Simulation summary

Task: estimate the r²SCAN+D3(BJ) result for a nanosheet of rhombohedral GaTlSeTe (space group R3m, rhombohedral) (2 ML) (remark: doubtful).
Answer: ionisation energy 4.22 eV

Q: What does PBEsol give for a trigonal Ga2NP(11-20) slab (space group P3m1, trigonal) (thickness t = 3.5 Å)?
A: The ionisation energy is 5.50 eV.